First-principles data

- Mo(110) precovered with 0.5 ML O in threefold hollow sites (2×1), with 3.6 Cl/nm² then adsorbed, 1.12 nm² cell: r2SCAN+rVV10 (remark: a rebuilt layer, which a real surface needn't reach; this method missed its lab check on level shifts) WF 5.30 eV, Φ(modified) − Φ(unmodified) 0.13 eV